Computed values

An In atom (bonded to 5 O; 3.78 Å from the defect) at an O vacancy holding one H (charge +1; as H on metal; the missing O was bonded to 2 In and 1 Ga; nearest metals Ga at 1.9 Å, In at 2.1 Å, In at 2.7 Å, In at 3.5 Å and In at 3.6 Å) in amorphous InGaZnO4 was studied in r²SCAN (remark: such values missed their lab check, which had only other elements; a learned potential made the glass; the sign means little, as η is near 1), where its quadrupole coupling C_Q of ¹¹⁵In equals 85 MHz and its field-gradient asymmetry η equals 0.98.